non-crystalline In–Ga–Zn oxide with [In]:[Ga]:[Zn] = 4:1:1, In atom (bonded to 6 O; 3.93 Å from the defect) at an O vacancy (charge +2; the missing O was bonded to 4 In; nearest metals In at 2.3 Å, In at 2.3 Å, In at 2.5 Å, In at 2.6 Å and Ga at 3.7 Å); r²SCAN (remark: not checked against measurements; a learned potential made the glass; without the cell's charged background, about 0.2 eV higher per unit of positive charge; with the core hole its sign may differ); In 1s binding energy shift in the initial-state approximation, relative to the In mean in the pristine film: 0.05 eV; initial-state ΔBE(In 1s) vs. the same atom without the defect: 0.14 eV
amorphous InGaZnO4, In atom (neighbours O at 2.08, 2.14, 2.21 and 2.30 Å; H at 1.73 Å; nearest metal Zn at 3.23 Å; 1.73 Å from the defect) at interstitial H (charge -1; as H on metal; nearest metals In at 1.7 Å, Ga at 1.9 Å, Ga at 2.9 Å, In at 3.4 Å and In at 3.5 Å); r²SCAN (remark: not checked against measurements; a learned potential made the glass; usually not the lowest form at this charge; without the cell's charged background, about 0.2 eV higher per unit of positive charge; with the core hole its sign may differ); In 1s binding energy shift in the initial-state approximation, relative to the In mean in the pristine film: 0.37 eV; initial-state ΔBE(In 1s) vs. the same atom without the defect: -0.05 eV
amorphous In-Ga-Zn oxide (In:Ga:Zn = 5:1:6), In atom (bonded to 5 O; 2.88 Å from the defect) at interstitial H (charge +1; as a hydroxyl; nearest metals Zn at 2.6 Å, In at 2.7 Å, In at 2.7 Å, In at 2.9 Å and Zn at 2.9 Å); r²SCAN (remark: not checked against measurements; a learned potential made the glass; without the cell's charged background, about 0.2 eV higher per unit of positive charge; with the core hole its sign may differ); In 1s binding energy shift in the initial-state approximation, relative to the In mean in the pristine film: -0.18 eV; initial-state ΔBE(In 1s) vs. the same atom without the defect: 0.09 eV
amorphous In-Zn oxide (In:Zn = 5:1), In atom (bonded to 5 O; 2.67 Å from the defect) at an O vacancy (charge +2; the missing O was bonded to 4 In; nearest metals In at 2.3 Å, In at 2.5 Å, In at 2.6 Å, In at 2.7 Å and Zn at 3.2 Å); r²SCAN (remark: not checked against measurements; a learned potential made the glass; without the cell's charged background, about 0.2 eV higher per unit of positive charge; with the core hole its sign may differ); In 1s binding energy shift in the initial-state approximation, relative to the In mean in the pristine film: 0.43 eV; initial-state ΔBE(In 1s) vs. the same atom without the defect: 0.03 eV
amorphous In-Zn-O with In:Zn = 1:1, In atom (bonded to 5 O; 2.75 Å from the defect) at interstitial H (charge +1; as a hydroxyl; nearest metals Zn at 2.5 Å, Zn at 2.5 Å, In at 2.8 Å, In at 2.9 Å and In at 3.1 Å); r²SCAN (remark: not checked against measurements; a learned potential made the glass; without the cell's charged background, about 0.2 eV higher per unit of positive charge; with the core hole its sign may differ); In 1s binding energy shift in the initial-state approximation, relative to the In mean in the pristine film: 0.63 eV; initial-state ΔBE(In 1s) vs. the same atom without the defect: 0.00 eV
non-crystalline In–Ga–Zn oxide with [In]:[Ga]:[Zn] = 2:3:1, In atom (bonded to 6 O; 3.44 Å from the defect) at an O vacancy holding two H (charge 0; as two H on metals; the missing O was bonded to 2 In, 1 Ga and 1 Zn; nearest metals In at 1.8 Å, Ga at 2.1 Å, Zn at 2.4 Å, In at 2.4 Å and In at 3.4 Å); r²SCAN (remark: not checked against measurements; a learned potential made the glass; with the core hole its sign may differ); In 1s binding energy shift in the initial-state approximation, relative to the In mean in the pristine film: -0.26 eV; initial-state ΔBE(In 1s) vs. the same atom without the defect: 0.13 eV
non-crystalline In–Ga–Zn oxide with [In]:[Ga]:[Zn] = 2:1:1, In atom (bonded to 6 O; 2.92 Å from the defect) at interstitial H (charge -1; as a hydroxyl; nearest metals In at 2.5 Å, In at 2.7 Å, Zn at 2.8 Å, Zn at 2.8 Å and In at 2.9 Å); r²SCAN (remark: not checked against measurements; a learned potential made the glass; the structure isn't a minimum in HSE06; metals trap two of the electrons, and in HSE06 such forms are almost never as stable as charge +1; includes a lasting rearrangement of the glass; without the cell's charged background, about 0.2 eV higher per unit of positive charge; with the core hole its sign may differ); In 1s binding energy shift in the initial-state approximation, relative to the In mean in the pristine film: 0.12 eV; initial-state ΔBE(In 1s) vs. the same atom without the defect: 0.30 eV
non-crystalline In–Ga–Zn oxide with [In]:[Ga]:[Zn] = 1:3:2, In atom (bonded to 5 O; 3.54 Å from the defect) at an O vacancy holding one H (charge -1; as H on metal; the missing O was bonded to 1 In and 2 Ga; nearest metals Ga at 1.5 Å, Ga at 1.7 Å, In at 2.7 Å, Zn at 3.1 Å and In at 3.5 Å); r²SCAN (remark: not checked against measurements; a learned potential made the glass; metals trap two of the electrons, and in HSE06 such forms are almost never as stable as charge +1; without the cell's charged background, about 0.2 eV higher per unit of positive charge; with the core hole its sign may differ); In 1s binding energy shift in the initial-state approximation, relative to the In mean in the pristine film: -0.09 eV; initial-state ΔBE(In 1s) vs. the same atom without the defect: -0.20 eV
amorphous In2O3, In atom (bonded to 5 O; to 4 O without the defect; 3.60 Å from the defect) at an O vacancy (charge +2; the missing O was bonded to 4 In; nearest metals In at 2.2 Å, In at 2.3 Å, In at 2.3 Å, In at 2.7 Å and In at 3.6 Å); r²SCAN (remark: not checked against measurements; a learned potential made the glass; includes a lasting rearrangement of the glass; without the cell's charged background, about 0.2 eV higher per unit of positive charge; with the core hole its sign may differ); In 1s binding energy shift in the initial-state approximation, relative to the In mean in the pristine film: -0.15 eV; initial-state ΔBE(In 1s) vs. the same atom without the defect: -0.27 eV
non-crystalline In–Ga–Zn oxide with [In]:[Ga]:[Zn] = 2:1:2, In atom (bonded to 6 O; 2.38 Å from the defect) at interstitial H (charge -1; as a hydroxyl; nearest metals Ga at 2.3 Å, In at 2.4 Å, Zn at 2.7 Å, In at 2.7 Å and Zn at 2.8 Å); r²SCAN (remark: not checked against measurements; a learned potential made the glass; it may ionize in a larger cell; metals trap two of the electrons, and in HSE06 such forms are almost never as stable as charge +1; without the cell's charged background, about 0.2 eV higher per unit of positive charge; with the core hole its sign may differ); In 1s binding energy shift in the initial-state approximation, relative to the In mean in the pristine film: -0.12 eV; initial-state ΔBE(In 1s) vs. the same atom without the defect: 0.38 eV
amorphous In-Ga-Zn oxide (In:Ga:Zn = 4:2:3), In atom (with a share of the trapped electrons; neighbours O at 2.08, 2.13, 2.23 and 2.52 Å; nearest metal Ga at 2.69 Å; 1.69 Å from the defect) at an O vacancy (charge 0; the missing O was bonded to 1 In, 1 Ga and 1 Zn; nearest metals Ga at 1.5 Å, In at 1.7 Å, Zn at 2.3 Å, In at 3.2 Å and Zn at 3.4 Å); r²SCAN (remark: not checked against measurements; a learned potential made the glass; with the core hole its sign may differ); In 1s binding energy shift in the initial-state approximation, relative to the In mean in the pristine film: 0.40 eV; initial-state ΔBE(In 1s) vs. the same atom without the defect: 0.60 eV
amorphous In-Ga-Zn oxide (In:Ga:Zn = 2:2:1), In atom (bonded to 6 O; 2.63 Å from the defect) at interstitial H (charge +1; as a hydroxyl; nearest metals Ga at 2.3 Å, Ga at 2.3 Å, Zn at 2.4 Å, Zn at 2.5 Å and In at 2.6 Å); r²SCAN (remark: not checked against measurements; a learned potential made the glass; includes a lasting rearrangement of the glass; without the cell's charged background, about 0.2 eV higher per unit of positive charge; with the core hole its sign may differ); In 1s binding energy shift in the initial-state approximation, relative to the In mean in the pristine film: -0.15 eV; initial-state ΔBE(In 1s) vs. the same atom without the defect: -0.04 eV
non-crystalline In–Ga–Zn oxide with [In]:[Ga]:[Zn] = 10:1:1, In atom (bonded to 4 O; to 5 O without the defect; 2.67 Å from the defect) at an O vacancy holding one H (charge +1; as H on metal; the missing O was bonded to 2 In and 1 Ga; nearest metals Ga at 2.0 Å, In at 2.4 Å, In at 2.7 Å, In at 3.1 Å and In at 3.3 Å); r²SCAN (remark: not checked against measurements; a learned potential made the glass; without the cell's charged background, about 0.2 eV higher per unit of positive charge; with the core hole its sign may differ); In 1s binding energy shift in the initial-state approximation, relative to the In mean in the pristine film: 0.49 eV; initial-state ΔBE(In 1s) vs. the same atom without the defect: 0.38 eV
amorphous In-Ga-Zn oxide (In:Ga:Zn = 3:1:1), In atom (bonded to 5 O and 1 H; to 6 O without the defect; 1.93 Å from the defect) at an O vacancy holding two H (charge 0; as two H on metals; the missing O was bonded to 2 In and 2 Zn; nearest metals Zn at 1.9 Å, In at 2.2 Å, Zn at 2.5 Å, In at 2.5 Å and Zn at 3.0 Å); r²SCAN (remark: not checked against measurements; a learned potential made the glass; with the core hole its sign may differ); In 1s binding energy shift in the initial-state approximation, relative to the In mean in the pristine film: 0.20 eV; initial-state ΔBE(In 1s) vs. the same atom without the defect: 0.21 eV
amorphous In-Ga oxide (In:Ga = 1:5), In atom (bonded to 6 O; 2.57 Å from the defect) at interstitial H (charge +1; as a hydroxyl; nearest metals In at 2.4 Å, Ga at 2.5 Å, In at 2.6 Å, Ga at 3.0 Å and Ga at 3.4 Å); r²SCAN (remark: not checked against measurements; a learned potential made the glass; without the cell's charged background, about 0.2 eV higher per unit of positive charge; with the core hole its sign may differ); In 1s binding energy shift in the initial-state approximation, relative to the In mean in the pristine film: 0.20 eV; initial-state ΔBE(In 1s) vs. the same atom without the defect: 0.25 eV
amorphous In-Ga-O with In:Ga = 3:1, In atom (neighbours O at 2.05, 2.06, 2.28, 2.34 and 2.55 Å; H at 1.88 Å; nearest metal In at 3.19 Å; 1.8 Å from the defect) at an O vacancy holding two H (charge +2; as one H on metal and a hydroxyl; the missing O was bonded to 3 In; nearest metals In at 1.8 Å, In at 2.2 Å, In at 2.3 Å, In at 3.7 Å and In at 3.7 Å); r²SCAN (remark: not checked against measurements; a learned potential made the glass; without the cell's charged background, about 0.2 eV higher per unit of positive charge; with the core hole its sign may differ); In 1s binding energy shift in the initial-state approximation, relative to the In mean in the pristine film: 0.72 eV; initial-state ΔBE(In 1s) vs. the same atom without the defect: 1.04 eV